DFT results

compound & space group & case & theory & result \\
\hline
Lu₂Al₂GaN₅ & R3̄m & -2.4% uniaxial strain along [1-100] & r2SCAN+D3(BJ)-ATM & direction-averaged optical dielectric constant 7.071; mean long-wavelength refractive index 2.659 \\
Zr₄PbGe & Imma & - & rSCAN & near-Fermi-level density of states (DOS, window half-width ≈ 0.4 eV) 0.734 states/eV per atom \\
Mg₄Ag₅PdSn₂ & Cm & - & PET-MAD-S 1.6 (machine-learned potential) & isotropic aggregate VS 1.749 km/s; Debye temperature from elastic constants 222.5 K \\
TaTi₃C₂N₂ & I4/mmm & - & rev-vdW-DF2 & near-Fermi-level density of states (DOS, window half-width ≈ 0.2 eV) 0.359 states/eV per atom \\